First-principles data

[r²SCAN+rVV10] CdZnSe2 in #160: calculated Kane energy E_P of the lowest direct interband transition = 5.88 eV, calculated energy of the absorption threshold above the fundamental gap = 0.11 eV
[r2SCAN] Rb2Y2W3O13 in #15, gap: HSE06, wavelength: 589, thickness: 500: calculated Kane energy E_P of the lowest direct interband transition = 0.01 eV
[r2SCAN] Rb2BiH in Pnma: calculated Kane energy E_P of the lowest direct interband transition = 0.00 eV, calculated energy of the absorption threshold above the fundamental gap = 0.19 eV
[r2SCAN] KNaAu2H6 in #129: calculated Kane energy E_P of the lowest direct interband transition = 6.69 eV
[r2SCAN] cristobalite-like boron orthophosphate, gap: HSE06, wavelength: 589, thickness: 500: calculated Kane energy E_P of the lowest direct interband transition = 0.15 eV
[r²SCAN+D4] 2H-MoS2 in P63/mmc: calculated Kane energy E_P of the lowest direct interband transition = 2.76 eV, calculated energy of the absorption threshold above the fundamental gap = 0.68 eV
[r²SCAN+rVV10] Ag2Te3 in #5, gap: HSE06, wavelength: 2000, thickness: 500: calculated Kane energy E_P of the lowest direct interband transition = 1.76 eV
[r2SCAN] Ca2PdTiO6 in #11, gap: HSE06, wavelength: 589, thickness: 500: calculated Kane energy E_P of the lowest direct interband transition = 0.00 eV
[r2SCAN] AgMoO2(AsO4) in Pna21: calculated Kane energy E_P of the lowest direct interband transition = 0.03 eV
[r2SCAN] Ba2HfSbO6 in R3m, gap: G0W0, wavelength: 589, thickness: 500: calculated Kane energy E_P of the lowest direct interband transition = 1.34 eV
[r²SCAN+rVV10] Na5MgSnSb in #187: calculated Kane energy E_P of the lowest direct interband transition = 5.47 eV, calculated energy of the absorption threshold above the fundamental gap = 0.15 eV
[r²SCAN+rVV10] KAuTe2 in P4/mbm, gap: HSE06, wavelength: 589, thickness: 500: calculated Kane energy E_P of the lowest direct interband transition = 0.04 eV